Formula & Case & Functional & Remark & Result \\
\hline
gas-phase reaction Ir(Me-amd)(chd) → Ir(Me-amd) + chd & Me-amd: N,N'-dimethylacetamidinato, chd: 1,3-cyclohexadiene & ωB97M(2)//PBE0-D3(BJ) & not checked against measurements & bond-breaking enthalpy at 298 K 437.8 kJ mol⁻¹ \\
gas-phase reaction W(C6H6)(CO)3 → W(C6H6)(CO)2 + CO & - & ωB97M-V//PBE0-D3(BJ) & this method missed its lab check; a ground state's spin is unsure & bond-breaking enthalpy at 298 K 238.5 kJ mol⁻¹; G(products) − G(reactants) at 298 K and 1 bar 191 kJ mol⁻¹; G(products) − G(reactants) at 500 K and 1 bar 158 kJ mol⁻¹; G(products) − G(reactants) at 700 K and 1 bar 126 kJ mol⁻¹ \\